Simulation summary

mBJ gives monoclinic K5SnAs3 (space group P21/c) (-0.5% biaxial strain in the (001) plane) (remark: doubtful) a hole effective mass m_h* harmonically averaged over directions of 1.078 mₑ. DFT (PBEsol) predicts that orthorhombic Al2SnO5 (space group Cmcm) (-0.8% biaxial strain in the (001) plane) has a lattice constant a of 3.623 Å, a lattice parameter b of 9.546 Å, a length of lattice vector c of 10.14 Å, a volumetric mass density of 4.784 g/cm³, a mean nearest-neighbour distance of 1.877 Å and a shortest Sn nearest-neighbour distance of 1.971 Å. DFT (PBEsol) predicts that cubic TaAl2 (space group Fm-3m) has a formation energy from the elements of 0.6 eV per atom. revTPSS gives a 2D sheet of ordered GaSe0.5S0.5 (-1% uniaxial strain along a shortest lattice vector) (remark: doubtful) a VBM depth below vacuum of 6.0 eV. PBE+U gives tetragonal Mn3FeF8 (space group P-4) a lattice constant a of 5.267 Å and a length of lattice vector c of 5.249 Å. r2SCAN meta-GGA predicts that orthorhombic PtNiAgCu5 (space group Pmm2) has a N(E) within ~0.2 eV of E_F of 0.413 states/eV per atom. rev-vdW-DF2 predicts that orthorhombic Hf3SnO8 (space group Amm2) has a theoretical electronic band gap of 2.8 eV. r2SCAN meta-GGA gives cubic NbS (space group F-43m) a volumetric mass density of 5.045 g/cm³, a mean nearest-neighbour distance of 2.373 Å, a lattice constant a of 5.480 Å and a shortest Nb–X distance (X any atom) of 2.373 Å. LAK predicts that rhombohedral Ti2CN (space group R-3m) has a N(E) within ~0.4 eV of E_F of 0.302 states/eV per atom. PBE+D3(BJ) gives HfSSe (space group P2/m) (+2.25% biaxial strain in the (100) plane, other dimensions held) a wavenumber of the lowest-lying optical phonon at the Brillouin zone centre (negative if imaginary) of 54.78 cm⁻¹. PBE+D3(BJ) gives trigonal NbMoS2Se2 (space group P3m1) a volumetric mass density of 5.935 g/cm³, a mean nearest-neighbour distance of 2.474 Å, a lattice constant a of 3.286 Å, a length of lattice vector c of 12.29 Å and an average distance from the Nb site to its 6 nearest neighbors of 2.513 Å. DFT (PBEsol) gives tetragonal Sr2HfSnO6 (space group I4/m) a V/N of 13 A^3/atom.